Computed values

Formula; Space group; System; Theory; Remark; Result
CrIr5; P-62m; (10-10) surface, 16.2 Å film; r2SCAN; doubtful: the cells may be in different spin or electronic states, so their differences needn't come from the stated change; E_vac − EF 5.05 eV
Yb2CN2O2; P-3m1; N-site S, 1 in 8; rVV10; -; electronic DOS in a window of about ±0.4 eV centered on the Fermi energy 0.303 states/eV per atom
CrSeI; P21/m; -; r2SCAN+SOC; doubtful; average electron effective mass 1.54 m₀
Co6BPb2; Fm-3m; -; r2SCAN; -; "ρ_calc 10.84 g/cm3; mean distance to the closest neighbouring atom 2.186 angstrom; a 7.815 angstrom; average distance d_avg from Pb to the 12 nearest atoms 2.764 angstrom"
IrAsTe; P21/c; neutral Ir interstitial, 24-atom cell; r2SCAN; -; "calculated maximum gap around the Fermi energy 0.265 eV; calculated E_gap (HOMO-LUMO) 0.000 eV"
Mg3SeTe2; Cc; -; PET-MAD-S 1.6 (machine-learned potential); -; volume per atom 31.1 A^3/atom
CoAlGe; P4/nmm; -; r2SCAN; -; "electronic DOS in a window of about ±0.2 eV centered on the Fermi energy 0.323 states/eV per atom; degree of spin polarisation around EF 18.93 %; max. atomic spin moment ms 0.670 μ_B"
SrAuAg; Pnma; -; r2SCAN; -; "a 7.590 angstrom; b 4.728 angstrom; c-axis lattice parameter 8.328 angstrom; ρ_calc 8.722 g/cm3; mean distance to the closest neighbouring atom 2.951 angstrom; minimum atomic pair distance r_min 2.795 angstrom"
NiGa5; I4/mcm; Ni-site Pt, 1 in 4; HSE06; doubtful; electronic DOS in a window of about ±0.4 eV centered on the Fermi energy 0.191 states/eV per atom
Ti3Ni4Ge2Sn2; Immm; -; r2SCAN; -; volume per atom 15.3 A^3/atom
Na2LaYSe4; P2/m; neutral La interstitial, 32-atom cell, from the pure elements; HSE06; doubtful: it includes the strain energy of another functional's geometry; E_form 0.72 eV
ScGeNbO6; P42nm; neutral Ge monovacancy, 36-atom cell; r2SCAN; -; max. atomic spin moment ms 0.775 μ_B
Sr3MnFeO7; I4mm; O-site F (next to 1 Fe and 1 Mn), 1 in 28; r2SCAN; -; "electronic DOS in a window of about ±0.4 eV centered on the Fermi energy 0.112 states/eV per atom; max. atomic spin moment ms 3.612 μ_B"
Ru3Pt4NiAl4; Cm; Pt-site Pb (next to 3 Al and 5 Ru), 1 in 12; r2SCAN+SOC; doubtful: it includes the strain energy of another functional's geometry; substitutional energy 1.95 eV
YCuP (11-20) surface; P-6m2; 11.7 Å film; v2-sregTM; doubtful; electronic DOS in a window of about ±0.2 eV centered on the Fermi energy 0.602 states/eV per atom
BaSr7Pb2Te10; Amm2; -; r2SCAN; -; volume per atom 37.9 A^3/atom